We ran DFT-r2SCAN on Al2W3O12 (Pbcn) and found that its calculated direct gap Eg,dir is 5.081 eV.
When C7H7Cl2CuN7 (No. 2) (pressure: 3 GPa) is calculated with DFT (LDA), the net spin moment is 0.0 μB per atom.
When TiC (P63/mmc) is calculated with DFT-PBEsol, the density of electronic states g(E) within roughly 0.2 eV on either side of the Fermi level is 0.259 states/eV per atom and the mean Fermi speed is 4.336 10⁵ m/s.
When Fe5Mn2Ni (No. 44) is calculated with MEAM (force field), the K0 is 164 GPa.
We ran DFT-r2SCAN on L10 NiFe (P4/mmm) (remark: not the ground state) and found that its density of electronic states g(E) within roughly 0.4 eV on either side of the Fermi level is 0.924 states/eV per atom, its spin polarisation near the Fermi level is 10.40 % and its largest atomic spin magnetic moment is 3.051 μ_B. In experiments on Fe0.5Ni0.5 (alloy, Fm-3m), the ordered moment is 2.6 μB (for Fe, neutron diffraction and magnetometry).
We ran GW (G0W0 from r2SCAN) on C2H10N2OS3W (P21/c) and found that its calculated direct gap Eg,dir is 4.744 eV.
When Cr5Ga2Ti (No. 115) is calculated with MS-PBEl, the density of electronic states g(E) within roughly 0.2 eV on either side of the Fermi level is 0.659 states/eV per atom.
We ran vdW-DF2 on IrIn2 (Fm-3m) (on the lattice of IrPb2) and found that its elastic stiffness coefficient c44 is 11.37 GPa, its Poisson's ratio (Hill) is 0.270, its polycrystalline P-wave velocity is 2.342 km/s, its S-wave velocity of the polycrystalline material is 1.315 km/s and its ΘD (elastic) is 143.1 K.
We ran MACE-MPA-0 (machine-learned potential) on Mn2FeMoO6 (R3) and found that its minimum optical phonon frequency ω_min at the Γ point (imaginary modes negative) is 99.34 cm⁻¹.
We ran OFR2 on C3Ta2Zr2 (No. 12) (pressure: 1.5 GPa) and found that its calculated band gap Eg is 0.0 eV.
We ran MACE-MPA-0 (machine-learned potential) on Au4CuSn4 (No. 121) and found that its K0 is 64 GPa.
We ran DFT-PBEsol on Cu2Ir4TiZr (No. 123) (+2% (100) biaxial strain, out-of-plane dimension fixed) and found that its density of electronic states g(E) within roughly 0.4 eV on either side of the Fermi level is 0.740 states/eV per atom, its strain energy is 17.34 meV per atom and its mean in-plane stress σ∥ (positive = tensile) is 10.02 GPa.